Ti2Ge3C5 (R3m); PBEsol; stiffness matrix element C13 99.22 GPa; stiffness matrix element C33 331.6 GPa; stiffness matrix element C44 63.78 GPa; Poisson's ratio from the Hill-averaged bulk and shear moduli 0.283; polycrystalline longitudinal sound velocity 7.673 km s⁻¹; shear sound speed (polycrystalline) 4.224 km s⁻¹
tetragonal SnPdRh2 (No. 139); PBEsol; stiffness matrix element C13 191.0 GPa; stiffness matrix element C33 270.6 GPa; stiffness matrix element C44 112.0 GPa; direction-averaged Drude plasma frequency 4.736 eV; in-plane Drude plasma frequency 4.377 eV; intraband plasma energy for polarisation parallel to the c axis 5.383 eV